First-principles data

(100) face of rhodium with one zirconium atom incorporated substitutionally in its first atomic layer; rev-vdW-DF2; vertical position of Zr above the clean surface's outermost atoms 0.27 Å; off-site displacement of Zr 0.27 Å; r(Zr–nearest Rh) 2.74 Å; net Bader charge of Zr 1.48 e; maximum host-atom displacement Δr_max 0.04 Å